formula	symmetry	system	method	remark	result
hydroxylated hexagonal La₂O₃(0001) (10.0 OH/nm²)	-	surface O atom (bonded to 3 La, and to Ta of the adsorbate; 0.2 Å below the adsorbate-free surface's top heavy atom) beside the adsorbed product of the step O-H* + O-Ta(NMe2)4* → (O)2Ta(NMe2)3* + HNMe2 (earlier: Ta(NMe2)5 binds at O-H and loses NMe2 as HNMe2), at a coverage of 0.83/nm²	r2SCAN ΔSCF on r2SCAN+rVV10 geometries	its lab check passed, but had no case like this; one of several forms of this termination; the surface is metastable, as it has a lower form; the substrate's O line converged slowly; the product may have lower forms	initial-state part of the O 1s shift (relative to the substrate's own line) 0.39 eV
one Ne atom on free-standing graphene with a divacancy whose 4 rim atoms are replaced by N	-	-	HSE06-D3(BJ) on r2SCAN+rVV10 geometries	r2SCAN+rVV10 missed its lab check on the few such cases measured	adsorption energy (in its physisorption well, negative if bound) -0.031 eV
amorphous InGaZnO_x (In/Ga/Zn molar ratio 3/1/2)	-	O atom (bonded to 3 In and 1 Ga; to 2 In and 1 Ga without the defect; 2.80 Å from the defect) at an O vacancy (charge 0; the missing O was bonded to 4 In; nearest metals In at 2.0 Å, In at 2.1 Å, In at 2.2 Å, In at 2.6 Å and Ga at 3.5 Å)	r²SCAN	such values missed their lab check; a learned potential made the glass; includes a lasting rearrangement of the glass	quadrupole coupling C_Q of ¹⁷O -3.16 MHz; field-gradient asymmetry η 0.48
Zr	P6₃/mmc, no. 194	vacancy-mediated cadmium diffusion, occupying the Zr lattice site, associated with a missing Zr atom	PBEsol on r2SCAN geometries	the same calculation in r2SCAN missed its lab check on differences between solutes	activation energy of diffusion with equilibrium vacancies 2.90 eV; activation energy of diffusion at a fixed vacancy concentration 0.72 eV
bare NiSi (010) substrate (Pnma axes, b < a, c)	-	O atom (bonded to C and Ti) of intact adsorbed Ti(OiPr)4, at a coverage of 0.44/nm²	r2SCAN on r2SCAN+rVV10 geometries	the thin slab distorts; the surface is metastable, as it has a lower form; partly dissociated, with a bond stretched by over 18%	Bader charge of O (ground state) -1.12 e; Bader charge of O (with the core hole, counting its charge) -0.71 e; adsorbate's gain of Bader electrons with the core hole (which overstates the charge transfer) 0.68
amorphous InGaZnO_x (In/Ga/Zn molar ratio 2/1/2)	-	Zn atom (bonded to 4 O; 3.45 Å from the defect) at interstitial H (charge -1; as a hydroxyl; nearest metals Zn at 2.6 Å, In at 2.6 Å, In at 2.9 Å, In at 2.9 Å and In at 3.0 Å)	HSE06 on r2SCAN geometries	such values missed their lab check; a learned potential made the glass; it may ionize in a larger cell; metals trap two of the electrons, and in HSE06 such forms are almost never as stable as charge +1	quadrupole coupling C_Q of ⁶⁷Zn 23.1 MHz
an O vacancy with added S near the interface of amorphous La2O3 on amorphous SiO2	-	1.8 Å into the amorphous La2O3 from interface 1	r²SCAN	one site in one model; one charge is only metastable; the glass itself may hold the carrier; the defect moves or rebonds away from this site; includes a wider rearrangement of the stack; its depth differs with its charge; the same calculation in HSE06 missed its lab check	transition level above valence band of amorphous La2O3 (0/-1) 4.25 eV
interstitial B in the subsurface of Sc-terminated ScSi(010)	-	c shortest, b longest, 1.7 B atoms per nm², ground-state site no deeper than 2.15 Å	rev-vdW-DF2	this method missed its lab check on pure metals; run without spin, though it may be magnetic; metastable, as a structure with a displaced host atom lies over 1 eV lower	absorption energy (B taken from gaseous BH3 minus 3/2 H2, negative if exothermic) 0.60 eV; energy relative to B on the surface -0.01 eV
HF adsorbate on the Si-terminated (011) surface of IrSi (axis setting b < a < c) precovered with 5.1 F atoms per nm²	-	in-plane cell area 1.57 nm²	optB88-vdW//rev-vdW-DF2	the same calculation in rev-vdW-DF2 missed its lab check on clean surfaces	adsorption energy (negative if bound) -0.37 eV; change in adsorption energy from the clean surface (positive if weaker) -0.04 eV
α-MoO₃(010) following HBr adsorption on the bare surface to θ = 1.5 nm⁻²	-	reaction HBr(g) → HBr(surface, split or whole), surface area of 1.29 nm² per cell	rev-vdW-DF2//r2SCAN+rVV10	not checked against measurements; the slab may be too thin	mean reaction energy (from zero up to this coverage) -0.18 eV
reaction AlH(CH₃)₂* → AlH(CH₃)* + CH₃* on Al/Ir-terminated IrAl(110) precovered with 7.8 Cl per nm²	-	in-plane cell area 1.02 nm²	rev-vdW-DF2	this method missed its lab check on clean surfaces' barriers; the saddle has no imaginary mode on a rigid slab; the surface itself rearranges; the layer rearranges into a higher form than its reference, and a lower one may exist; the barrier may be too low, as DFT didn't follow the whole path; it binds differently on the clean surface	energy of the transition state less that on the clean surface, both relative to the gas 1.50 eV
*CH₃C(C)CH₂ → *CH₃C(C)CH + *H on the Al/Ru-terminated RuAl(110) facet	-	-	rev-vdW-DF2	-	C-H distance in the transition state (breaking bond) 1.56 Å; magnitude of the transition state's imaginary frequency (rigid slab) 826 cm-1; net Bader charge on the adsorbate in the transition state -1.41 e; zero-point correction to the forward barrier -0.15 eV
m-HfO₂	-	sulfur–copper complex (S_O–Cuᵢ), charge +2, spin 1/2, on the O site with 3 Hf at a mean 2.08 Å, about C1 symmetry, nucleus: Hf with 7 O at 2.06 to 2.21 Å and 1 Cu at 2.61 Å, 2.61 Å from the atom with the most spin	DD-PBE0 on HSE06 geometries	hardly checked against measurements for such a metal; the isotropic part lacks core polarization	isotropic ¹⁷⁷Hf hyperfine coupling a -4.61 MHz; axial ¹⁷⁷Hf hyperfine coupling b (A∥ = a + 2b) -0.24 MHz
H-passivated Ge(111) (one H per top Ge atom) in which 4.8 H/nm² have been swapped for F	-	surface area of 1.25 nm² per cell	HSE06//r2SCAN+rVV10	r2SCAN+rVV10 missed its lab check on level shifts	shift of the vacuum level from the unmodified surface (against the potential deep in the slab) 1.95 eV
Ta_Al at the Σ5 (310)[001] STGB of CsCl-type RhAl	-	segregation site: most compressed Al, boundary area per solute atom = 0.84 nm²	r²SCAN	not checked against measurements	segregation energy from a substitutional site in bulk RhAl (negative if bound) -0.77 eV
aqueous cleavage of the Si-O bond of Si(CH3)2-O in the ring Si(CH3)2O(SiH2O)3 (a cluster model of a low-k organosilicate) by acid hydrolysis with H3O⁺	-	associative attack at 1 molar etchant, with 3 more water molecules included explicitly	ωB97M-V/SMD//B3LYP-D4	this method missed its lab check; probably too high, as the hydronium must stay beside the bond	gas-phase electronic part of the Gibbs energy barrier at 25 °C -7.6 kJ/mol; continuum solvation part of the Gibbs energy barrier at 25 °C 45.5 kJ/mol; zero-point part of the Gibbs energy barrier at 25 °C 5.6 kJ/mol; thermal enthalpy part of the Gibbs energy barrier at 25 °C -2.5 kJ/mol; entropic (-TΔS) part of the Gibbs energy barrier at 25 °C 59.1 kJ/mol
α-cristobalite SiO2(101) with 4.9 single silanols per nm²	-	band of the O-H stretch of OH bonded to Si (one mode per cell) at the reacting site after the step O-H* + SiMe3(OMe) → O-SiMe2(OMe)* + CH4, 1.6 nm² cell	PBEsol	such values missed their lab check in r2SCAN+rVV10; the product may have lower forms	harmonic wavenumber 3622 cm-1
AuAl2	Fm-3m	Sn migration by the vacancy mechanism, on Al's site, paired with a vacancy of Al	r²SCAN	not checked against measurements; activation energies built on it missed their lab check	migration barrier (in all three dimensions) 1.13 eV; top of the highest hop in which the guest moves (above the lowest guest-vacancy pair) 1.11 eV
clean c-TaN(100) with a distorted structure	-	N atom (bonded to 2 C and Zr, and to Ta of the surface; N-C 1.47 to 1.48 Å, N-Zr 2.18 Å, N-surface Ta 2.34 Å) of intact adsorbed Zr(NEtMe)4, at a coverage of 0.65/nm²	RPBE ΔSCF on r2SCAN+rVV10 geometries	its lab check passed, but had no case like this; the thin slab distorts; the surface is metastable, as it has a lower form; the slab is probably too thin, so it may be 0.4 eV off; the hole is probably overscreened in this small cell	core-level N 1s binding energy (from the Fermi level, calibrated to one measured line) 399.50 eV; core-level N 1s binding-energy shift (relative to the substrate's own line) 1.05 eV
HfZrO₄	Pc, no. 7	aluminum–vacancy complex (Al_Zr–V_O), polar orthorhombic phase, Hf and Zr in alternate (001) planes, charge 0, spin 1/2, on the O site with 2 Hf and 2 Zr at a mean 2.19 Å, about C1 symmetry, nucleus: Hf with 6 O at 2.03 to 2.23 Å, 3.52 Å from the atom with the most spin	r2SCAN on HSE06 geometries	-	net spin on the atom (in its Voronoi cell) 0.185 electrons
aqueous conversion of [Fe(C2H8N2)3]³⁺ (octahedral, doublet, ligand bound by 6 amine N) to [Fe(C2H8N2)2(C2H9N2)(OH)]³⁺ (octahedral, doublet, ligand bound by 5 amine N, protonated at amine N)	-	balanced by liquid water; ligand, in any protonation state: ethylenediamine	ωB97M-V/SMD//B3LYP-D4 with no outer waters	not checked against measurements	standard Gibbs energy change at 25 °C 32.0 kJ/mol
second transition state in the aqueous cleavage of the Si-C bond of SiF3-C2H5 (a cluster model of a low-k film, as made or after a plasma) by F⁻	-	3 further explicit waters, etchant at 1 mol/L, associative path; at this point: Si-C breaks and H transfer	ωB97M-V/SMD//B3LYP-D4	-	Si-C Wiberg bond order (bond to the leaving group) 0.36; intrinsic atomic orbital charge on the central Si 1.96 e; intrinsic atomic orbital charge on the leaving C -0.71 e
amorphous gallium zinc oxide with an atomic Ga:Zn ratio of 5:1	-	O atom (bonded to 3 Ga at 1.86 to 2.09 Å), pristine structure from quench run 8	r²SCAN	such values missed their lab check; a learned potential made the glass	quadrupole coupling C_Q of ¹⁷O 4.78 MHz; field-gradient asymmetry η 0.88
H transfer to the surface (Si₃H₈* → SiH₃SiHSiH₃* + H*) on the Si-terminated NiSi₂(111) slab with a preadsorbed Ni layer of 15.6 atoms nm⁻²	-	in-plane cell area 1.15 nm²	harmonic transition-state theory on rev-vdW-DF2	this method missed its lab check on clean surfaces' barriers; the barrier may be far too high, as the path may not begin at the reactant's lowest pose	log10 of the reaction probability per collision from the gas (300 °C) 0.0
TiSi₂	Fddd, no. 70	iridium atoms randomly occupying titanium lattice sites, c = 11.9/100 per lattice site, or 36% relative to Ti sites only	PBEsol	a cell changed shape, which a film might not allow	root-mean-square displacement of the atoms from their lattice sites 0.18 Å; largest principal strain against the perfect crystal at equal volume (in any cell, uncertain by up to 2 points) 4.1 %
P_Ta in a-Ir₄₅Ta₅₅	-	site average	PBEsol on r2SCAN geometries	the same calculation in r2SCAN missed its lab check; a learned potential made the glass; only 1 site gave a value; sites were chosen for an easy hop of the host's atom	activation energy of the vacancy hop relative to Ta's own (barrier difference less binding) 0.65 eV
ZrSiO4	I41/amd	Al on Si's site next to P on Si's site, charge +1, spin 1/2, about Cs symmetry, nucleus: Si with 4 O at 1.62 to 1.63 Å, 3.54 Å from the atom with the most spin, mean of 2 alike	DD-PBE0 on HSE06 geometries	-	net spin on the atom (in its Voronoi cell) 0.000 electrons
Cr-doped Σ3 (112)[11̄0] symmetric tilt grain boundary of fcc Rh	-	one impurity atom per 0.71 nm²	r²SCAN	not checked against measurements	free-surface segregation energy from a substitutional site in bulk Rh (negative if bound) (solute at its most stable site on either fracture surface) -0.24 eV
Si₂N₂O	Cmc2₁, no. 36	boron–phosphorus complex (B_Si–P_Si), charge -1, spin 1/2, about C1 symmetry, nucleus: B with 1 O at 1.47 Å and 3 N at 1.57 to 1.59 Å, part of the defect, 3.03 Å from the atom with the most spin	HSE06	this charge is never the stable one	quadrupole coupling eQVzz/h of ¹¹B -0.25 MHz; field-gradient asymmetry η 0.84; net spin on the atom (in its Voronoi cell) 0.056 electrons; net s spin on the atom (in its PAW sphere) 0.014 electrons; net p spin on the atom (in its PAW sphere) 0.038 electrons
clean Ni(111) single-crystal surface	-	ordered monolayer of the carboxylic acid C12H24O2 (R-COOH → RCOO* + ½ H2, R = undecyl), packing density 3.85 molecules/nm², 1 per supercell	rev-vdW-DF2	-	number of gauche bonds in the tails 0 per cell; mean number of bonds to the surface 2 per molecule; mean bond length from the molecule's O to the surface's Ni 1.94 Å
B₄C	Cm, no. 8	palladium at an interstitial site, chemical potentials referenced to the elemental phases	r2SCAN with HSE06 band edges	a lower state may be missing; not checked against measurements	formation energy with Fermi level in mid gap 5.72 eV; most stable charge with Fermi level in mid gap 0.00 e
wurtzite AlN	-	lithium–zinc complex (Li_Al–Zn_Al), charge -1, spin 1, about Cs symmetry, nucleus: Al with 4 N at 1.86 to 1.91 Å, 4.63 Å from the atom with the most spin, mean of 4 alike	r2SCAN on HSE06 geometries	the isotropic part lacks core polarization	isotropic ²⁷Al hyperfine coupling a -13.8 MHz; axial ²⁷Al hyperfine coupling b (A∥ = a + 2b) 0.41 MHz